## hydrogen interstitial close to the amorphous ZrO₂/amorphous Al₂O₃ interface, 0.3 Å into the amorphous Al2O3 from interface 2, bonded to 1 O at charge +1, bonded to 2 Zr at charge -1
TASK results
remark: one site in one model; a metastable level in HSE06; the H stays a proton, with its electrons on the stack's own atoms; the same calculation in HSE06 missed its lab check
thermodynamic transition level ε(+1/0) relative to the valence band maximum of amorphous ZrO₂: 4.34 eV
thermodynamic transition level ε(0/-1) relative to the valence band maximum of amorphous ZrO₂: 1.70 eV